Calculated properties

Q: What does detailed balance with unit sticking on rev-vdW-DF2 give for AlH2I adsorbed on Al-terminated D023-ZrAl3(110) (remark: this method missed its lab check on binding energies)?
A: The log₁₀ of the desorption rate coefficient in s⁻¹ at 200 °C is -6.5, the log₁₀ of the desorption rate coefficient in s⁻¹ at 300 °C is -2.4 and the log₁₀ of the desorption rate coefficient in s⁻¹ at 400 °C is 0.5.

Task: estimate the detailed balance with unit sticking on RPBE//rev-vdW-DF2 result for AlCp adsorbed on Al/Cu-terminated η2-CuAl(001) (axes b < c < a) (remark: the same calculation in rev-vdW-DF2 missed its lab check on binding energies).
Answer: log₁₀ of the desorption rate coefficient in s⁻¹ at 200 °C 7.7, log₁₀ of the desorption rate coefficient in s⁻¹ at 300 °C 9.0 and log₁₀ of the desorption rate coefficient in s⁻¹ at 400 °C 9.9